We ran r2SCAN+U on olivine LiFeAsO4 (Pnma) and found that its mean Bader basin volume V_Bader of Li is 3.2 Å³, its mean Bader basin volume V_Bader of Fe is 10.1 Å³, its mean Bader basin volume V_Bader of As is 7.6 Å³ and its mean Bader basin volume V_Bader of O is 14.4 Å³.
When monoclinic niobium vanadium indium carbide Nb4V2In3C3 (No. 15) is calculated with r²SCAN, the mean Bader basin volume V_Bader of Nb is 14.2 Å³, the mean Bader basin volume V_Bader of V is 10.6 Å³, the mean Bader basin volume V_Bader of In is 22.7 Å³ and the mean Bader basin volume V_Bader of C is 11.4 Å³.
When cubic I3La3P (No. 214) is calculated with r2SCAN+rVV10, the 400–700 nm absorption cross section per volume of a sphere in water in the small-particle limit is 15 μm²/μm³ and the 700–1350 nm absorption cross section per volume of a sphere in water in the small-particle limit is 18 μm²/μm³.
We ran r²SCAN on monoclinic Cu2STe2Zr (No. 12) and found that its d_NN(Cu–S) is 2.31 Å, its d_NN(Zr–S) is 2.53 Å and its d_NN(Cu–Te) is 2.57 Å.
We ran r²SCAN on YNi3P2 (C2/m) and found that its Y 4d electron count per atom (filled states) is 2.4, its E_F-referenced center of mass of the occupied Y 4d partial DOS is -3.53 eV, its Ni 3d electron count per atom (filled states) is 8.9, its E_F-referenced center of mass of the occupied Ni 3d partial DOS is -2.35 eV, its P 3p electron count per atom (filled states) is 3.8 and its E_F-referenced center of mass of the occupied P 3p partial DOS is -4.98 eV.
When monoclinic C8H13NO2 (No. 4) is calculated with r2SCAN+rVV10, the hole effective mass along the b axis is 6.1 m_0 and the m_h* (5° from a) is 10 m_0.
We ran r²SCAN on tetragonal Ba-Sr-Pt-Sn compound Ba2SrPt4Sn3 (No. 115) and found that its mean Bader basin volume V_Bader of Ba is 26.7 Å³, its mean Bader basin volume V_Bader of Sr is 17.9 Å³, its mean Bader basin volume V_Bader of Pt is 28.9 Å³ and its mean Bader basin volume V_Bader of Sn is 23.2 Å³.
We ran r2SCAN+rVV10 on orthorhombic C5H6Br2N2 (No. 64) and found that its formation energy per atom is -0.15 eV per atom.
We ran r²SCAN on tetragonal calcium gold indium germanide Ca2Au4InGe3 (No. 115) and found that its theoretical band gap is 0.00 eV.
When monoclinic calcium copper rhodium oxide Ca2CuRh3O8 (No. 8) is calculated with r2SCAN shifted to the HSE06 gap, the theoretical absorption onset energy minus bandgap is 0.03 eV, the direct optical absorption onset E_onset at 10 μm⁻¹ is 1.03 eV, the coefficient of direct absorption for 589 nm light is 12 per μm and the ideal solar cell efficiency for a 0.5 μm thick absorber with direct absorption only is 26.2 %.
When Sr5Ca2 (C2/m) is calculated with r²SCAN, the V_zz(Ca) is -0.20 ×10²¹ V/m², the Ca quadrupolar asymmetry parameter η_Q is 0.71, the absolute value of eQV_zz/h at the calcium nucleus is 0.202 MHz and the highest-frequency Ca NQR line is 0.041 MHz.
When orthorhombic Mg-In-Ga compound Mg5In2Ga2 (No. 64) is calculated with r²SCAN, the ε_2 at 3 eV excluding the intraband (Drude) term is 8.0 and the ε_2 at 5 eV excluding the intraband (Drude) term is 2.1.
When rhombohedral rubidium potassium thallium chloride Rb4KTl3Cl8 (No. 166) is calculated with r2SCAN+rVV10, the elastic shear modulus is 8.2 GPa, the Young's modulus of elasticity is 21.8 GPa, the Poisson's ratio σ is 0.33, the ρ is 3.97 g/cm^3, the inverse volume compressibility is 21.2 GPa and the Ranganathan–Ostoja-Starzewski anisotropy index is 5.2.
We ran r²SCAN on monoclinic BCY (No. 12) and found that its mean Bader basin volume V_Bader of Y is 14.2 Å³, its mean Bader basin volume V_Bader of B is 10.4 Å³ and its mean Bader basin volume V_Bader of C is 17.7 Å³.
When orthorhombic rubidium lithium americium oxide RbLiAmO3 (No. 63) is calculated with r²SCAN, the O 2p electron count per atom (filled states) is 4.9 and the E_F-referenced center of mass of the occupied O 2p partial DOS is -3.38 eV.
We ran r2SCAN+rVV10 on monoclinic Br3CdPZn2 (No. 6) and found that its m_e* is 0.26 m_0.
When the 119Sn Mössbauer resonance in rhombohedral cobalt indium tin oxide Co2InSnO6 (No. 146) is calculated with r²SCAN, the Sn isomer shift δ (vs. CaSnO3 or SnO2) is 0.30 mm/s, the Mössbauer quadrupole splitting of tin is -0.41 mm/s, the V_zz(Sn) is 4.96 ×10²¹ V/m² and the Sn quadrupolar asymmetry parameter η_Q is 0.00.
When tetragonal barium cerium silver sulfide BaCe2AgS5 (No. 140) is calculated with r²SCAN, the average volume per atom is 23.9 Å³/atom.
When Rb2PbCoO4 (I-4) is calculated with r2SCAN+U, the m_e* is 0.35 m_0.
When orthorhombic C3H9F6N3O2V2 (No. 17) is calculated with r2SCAN+U+rVV10, the largest sphere-integrated spin magnetic moment is 0.73 μ_B and the relative energy of the lowest-lying non-altermagnetic spin structure (lowest altermagnet taken as zero) is -8.8 meV per magnetic atom.
We ran r²SCAN on Y2TiPt3Si4 (P-4m2) and found that its theoretical band gap is 0.00 eV.
We ran r²SCAN on trigonal Rh-Pt-Zn compound Rh2PtZn3 (No. 164) and found that its unscreened free-electron (Drude) plasma energy is 6.13 eV, its lowest unscreened intraband plasma energy over electric-field directions is 5.81 eV, its first (lowest) plasmon energy is 19.26 eV, its −ε_1/ε_2 at 633 nm is 0.10, its opaque-surface solar absorptance α_sol is 38 % and its visible light transmittance of a 10 nm film is 26 %.
When Li5CrBr2Cl6 (Cmmm) is calculated with r2SCAN+U shifted to the HSE06 gap, the direct optical absorption onset E_onset at 1 μm⁻¹ is 3.87 eV, the theoretical absorption onset energy minus bandgap is 0.30 eV, the direct optical absorption onset E_onset at 10 μm⁻¹ is 4.05 eV, the coefficient of direct absorption for 589 nm light is 0.00 per μm and the ideal solar cell efficiency for a 0.5 μm thick absorber with direct absorption only is 0.2 %.
When orthorhombic calcium silver antimonide CaAgSb (No. 62) is calculated with r²SCAN, the ΔE_hull is 7 meV/atom, the energy of cohesion is 3.30 eV per atom, the ρ is 5.98 g/cm^3 and the ΔE_f with SOC is -0.800 eV per atom.
We ran r2SCAN+rVV10 on monoclinic Au-Sn-Bi compound Au3Sn2Bi2 (No. 12) and found that its unscreened free-electron (Drude) plasma energy is 5.65 eV, its lowest unscreened intraband plasma energy over electric-field directions is 4.47 eV, its first (lowest) plasmon energy is 10.78 eV, its −ε_1/ε_2 at 633 nm is 0.75, its opaque-surface solar absorptance α_sol is 25 % and its visible light transmittance of a 10 nm film is 17 %.
When rhombohedral lanthanum platinum sulfide La2PtS (No. 166) is calculated with r2SCAN+rVV10, the 400–700 nm absorption cross section per volume of a sphere in water in the small-particle limit is 12 μm²/μm³ and the 700–1350 nm absorption cross section per volume of a sphere in water in the small-particle limit is 14 μm²/μm³.
We ran r²SCAN on Ta2Ir2In (P4/mbm) and found that its d_NN(Ta–Ir) is 2.70 Å and its NN In–In separation is 2.92 Å.
When Ti2PdAl (P4/mmm) is calculated with r²SCAN, the perceptual lightness L* is 76, the CIE a* is 3, the colour coordinate b* is 3 and the chroma C* is 4.
We ran r²SCAN on hexagonal platinum indium germanide PtIn6Ge2 (No. 189) and found that its DOS(E_F) (with SOC) is 0.40 per eV per atom.
We ran r2SCAN+rVV10 on Bi3P (R3m) and found that its unscreened free-electron (Drude) plasma energy is 1.92 eV, its lowest unscreened intraband plasma energy over electric-field directions is 1.76 eV, its first (lowest) plasmon energy is 15.08 eV, its −ε_1/ε_2 at 633 nm is 0.02, its opaque-surface solar absorptance α_sol is 31 % and its visible light transmittance of a 10 nm film is 8 %.
We ran r²SCAN on tetragonal Ni-Zn compound Ni5Zn4 (No. 139) and found that its optical dielectric constant (real part, 633 nm) is -11 and its imaginary permittivity ε″ at 633 nm is 17.
When triclinic BrCl3CoCu (No. 1) is calculated with r2SCAN+U+rVV10, the Cl 3p electron count per atom (filled states) is 5.5 and the centre of gravity of the occupied Cl 3p states with respect to the top of the valence band is -2.39 eV.